Q: What does r2SCAN+rVV10 give for the reaction WF6 → WF5* + F* (dissociative adsorption) on adsorbate-free AlN(10$\bar{1}$0) (0.93 nm² simulation cell)?
A: The net charge of the reacting Al atom from Bader analysis of the transition state is 2.52 e, the net charge of the reacting N atom from Bader analysis of the transition state is -1.82 e, the net charge of the reacting W atom from Bader analysis of the transition state is 3.21 e and the net charge of the reacting F atom from Bader analysis of the transition state is -0.84 e.